DFT results

## InAlO3 (space group R32), +0.5% biaxial strain in the (0001) plane
PBEsol results
lattice strain Δd/d0 of the (0001) planes: -0.418 %

## hexagonal ordered Ta₀.₂₅Nb₀.₇₅N (space group P6̄m2), (0001)-plane biaxial strain: -0.75%
PBE results
lattice strain Δd/d0 of the (0001) planes: 0.272 %

## rhombohedral ordered In₀.₅Al₀.₅P₀.₅Sb₀.₅ (space group R3m), (0001)-plane biaxial strain: +3%
PBE results
lattice strain Δd/d0 of the (0001) planes: -1.526 %

## hcp Fe (space group P63/mmc), +1.5% biaxial strain in the (0001) plane
PBEsol results
lattice strain Δd/d0 of the (0001) planes: -0.779 %

## 4H-barium ruthenium trioxide, (0001)-plane biaxial strain: +3%
PBEsol results
lattice strain Δd/d0 of the (0001) planes: -1.776 %

## hexagonal ordered In₀.₅Ga₀.₅S₀.₅Se₀.₅ (space group P6̄m2), (0001)-plane biaxial strain: -0.75%
PBE+D3(BJ) results
lattice strain Δd/d0 of the (0001) planes: 0.520 %

## hexagonal TaMoSe₂Te₂ (space group P6̄m2), (0001)-plane biaxial strain: +1.2%
rev-vdW-DF2 results
lattice strain Δd/d0 of the (0001) planes: -0.839 %

## rhombohedral Zr₄VC₅ (space group R3̄m), (0001)-plane biaxial strain: -0.75%
PBEsol results
lattice strain Δd/d0 of the (0001) planes: 0.460 %

## ScInGaAlO6 (space group R3), +1.5% biaxial strain in the (0001) plane
PBEsol results
lattice strain Δd/d0 of the (0001) planes: -1.252 %

## rhombohedral ordered Mg₀.₇₅Zn₀.₂₅O (space group R3̄m), (0001)-plane biaxial strain: -2%
PBE results
lattice strain Δd/d0 of the (0001) planes: 0.913 %

## trigonal InGa₅N₆ (space group P3m1), (0001)-plane biaxial strain: +3%
r2SCAN results
lattice strain Δd/d0 of the (0001) planes: -1.524 %

## trigonal ZrTa₃Nb₄N₈ (space group P3m1), (0001)-plane biaxial strain: -0.75%
PBE results
lattice strain Δd/d0 of the (0001) planes: 0.392 %

## Li2Ag4ZnPb (space group R-3m), -2.4% biaxial strain in the (0001) plane
PBE results
remark: doubtful
lattice strain Δd/d0 of the (0001) planes: 2.241 %

## W2Mo2S3Se5 (space group P3m1), +0.75% biaxial strain in the (0001) plane
PBE+D3(BJ) results
lattice strain Δd/d0 of the (0001) planes: -0.282 %

## hexagonal MnCoGe, (0001)-plane biaxial strain: +0.8%
PBE results
lattice strain Δd/d0 of the (0001) planes: -0.423 %

## trigonal BeZnS₂ (space group P3m1), (0001)-plane biaxial strain: +3%
PBE results
lattice strain Δd/d0 of the (0001) planes: -1.300 %

## rhombohedral In₆WO₁₂ (space group R3̄), (0001)-plane biaxial strain: +0.75%
PBEsol results
lattice strain Δd/d0 of the (0001) planes: -0.657 %

## trigonal In₃Al₃N₅P (space group P3m1), (0001)-plane biaxial strain: +1.6%
r2SCAN results
lattice strain Δd/d0 of the (0001) planes: -1.109 %

## rhombohedral ordered Ge₁.₅Si₁.₅N₄ (space group R3), (0001)-plane biaxial strain: -1.6%
LDA results
lattice strain Δd/d0 of the (0001) planes: 0.872 %

## rhombohedral GST-124 (space group R3̄m), (0001)-plane biaxial strain: +1.2%
PBEsol results
lattice strain Δd/d0 of the (0001) planes: -1.430 %

## rhombohedral ordered In₁.₅Ga₀.₅O₃ (space group R3), (0001)-plane biaxial strain: +0.75%
PBEsol results
lattice strain Δd/d0 of the (0001) planes: -0.734 %

## trigonal In₅AlN₆ (space group P3m1), (0001)-plane biaxial strain: +1.5%
PBE results
lattice strain Δd/d0 of the (0001) planes: -1.041 %

## Ti₃C₂Ge MAX phase, (0001)-plane biaxial strain: +1.2%
PBE results
lattice strain Δd/d0 of the (0001) planes: -0.642 %

## CuPt-ordered InP₀.₅As₀.₅, (0001)-plane biaxial strain: -2%
PBEsol results
lattice strain Δd/d0 of the (0001) planes: 1.256 %